Calculations on the reaction Mo(OH)* + H* → Mo* + H2O* on Mo(111) with harmonic transition-state theory on optB88-vdW//rev-vdW-DF2 (remark: the same calculation in rev-vdW-DF2 missed its lab check on barriers; the saddle is only one stage's, and another may be higher; DFT didn't follow the whole path) yield a common logarithm of the rate constant of the forward reaction in s⁻¹ per site, at 200 °C and unit coverages of -6.4, a common logarithm of the rate constant of the forward reaction in s⁻¹ per site, at 300 °C and unit coverages of -3.0, a common logarithm of the rate constant of the forward reaction in s⁻¹ per site, at 400 °C and unit coverages of -0.5 and a log10 of the backward rate constant in site⁻¹ s⁻¹ at 300 °C and unit coverages of 9.6.
With CCSD(T)//ωB97X-D3(BJ), we obtain for the process e⁻ + Pt(CO)2(OH2) → Pt(CO)(OH2)⁻ + CO (DEA, gas phase) (remark: not checked against measurements) a thermochemical onset at 0 K of 0.21 eV.
With transition-state theory with Eckart tunneling on r2SCAN-D4//ωB97X-D3(BJ) (ωB97X-V for some structures), we obtain for the gas-phase ligand exchange WCl6 + BH3 → WHCl5 + BH2Cl (remark: not checked against measurements; one step's saddle wasn't found in DFT) a log10 of the bimolecular rate constant in cm³/(molecule·s) at 100 °C (high-pressure limit) of -14.9, a log10 of the bimolecular rate constant in cm³/(molecule·s) at 200 °C (high-pressure limit) of -14.3, a log10 of the bimolecular rate constant in cm³/(molecule·s) at 300 °C (high-pressure limit) of -13.8 and a log10 of the bimolecular rate constant in cm³/(molecule·s) at 400 °C (high-pressure limit) of -13.5.
With ωB97M-V/SMD//B3LYP-D4 with 12 explicit outer waters and a learned potential's vibrations, we obtain for the aqueous conversion of [La(C2H6O7P2)(H2O)6]⁺ (square antiprismatic, singlet, ligand bound by 2 phosphoryl O, protonated at alcohol O and phosphoryl O ×2) to [La(C2H6O7P2)(H2O)7]⁺ (capped square antiprismatic, singlet, ligand bound by 2 phosphoryl O, protonated at alcohol O and phosphoryl O ×2) (balanced by liquid water; ligand, in any protonation state: 1-hydroxyethane-1,1-diphosphonate) (remark: not checked against measurements; unsure by about 10 kJ/mol) a Gibbs energy change under standard-state conditions at 25 °C of 5.0 kJ mol⁻¹.